First-principles data

r²SCAN predicts that F at the asymmetric 61.9° grain boundary (1 -5 5)/(-7 -1 1) (Σ17) in fluorite CoSi2 (lowest configuration found in the search, areal density 3.96 solute atoms/nm²) (remark: not checked against measurements; the solute changed the boundary's structure; a lower structure may exist) has a total segregation energy divided by the number of solute atoms (from the most stable site in bulk CoSi2, negative if bound) of -3.00 eV.